* monoclinic LiVO3 (C2/c): r²SCAN ΔE(VB1–VB2) 0.00 eV
* CuGaTeSe (Cc): r2SCAN+rVV10 ΔE(VB1–VB2) 0.02 eV
* orthorhombic Ba₅As₂O₂ (No. 46): r2SCAN+rVV10 ΔE(VB1–VB2) 0.01 eV
* tetragonal Sr₃SnS₄ (strontium tin sulfide) (No. 139): r2SCAN+rVV10 ΔE(VB1–VB2) 2.02 eV
* monoclinic C₂H₂BNF₄ (No. 4): r2SCAN+rVV10 ΔE(VB1–VB2) 0.05 eV
* rhombohedral silver orthoborate (No. 167): r²SCAN ΔE(VB1–VB2) 0.04 eV
* monoclinic gold(III) chloride (No. 14): r2SCAN+rVV10 ΔE(VB1–VB2) 0.00 eV
* PrDyO2(OH)2 (Pm): r²SCAN ΔE(VB1–VB2) 0.32 eV
* tetragonal HfZrGe₂O₈ (No. 119): r²SCAN ΔE(VB1–VB2) 0.07 eV
* rhombohedral Ir(SH)S (No. 160): r2SCAN+rVV10 ΔE(VB1–VB2) 0.59 eV
* triclinic C₁₇H₁₄O₃S₂ (No. 2): r2SCAN+rVV10 ΔE(VB1–VB2) 0.00 eV
* rhombohedral Ag₂SnGeBr₆ (No. 146): r2SCAN+rVV10 ΔE(VB1–VB2) 0.14 eV
* orthorhombic NaPdAuO₄ (sodium palladium gold oxide) (No. 74): r²SCAN ΔE(VB1–VB2) 0.06 eV
* trigonal beryllium perrhenate (No. 164): r2SCAN+rVV10 ΔE(VB1–VB2) 0.04 eV
* hexagonal NaSm₃GeS₇ (No. 173): r²SCAN ΔE(VB1–VB2) 0.00 eV
* ZnC6H2O4N2·2H2O (P-1): r2SCAN+rVV10 ΔE(VB1–VB2) 0.21 eV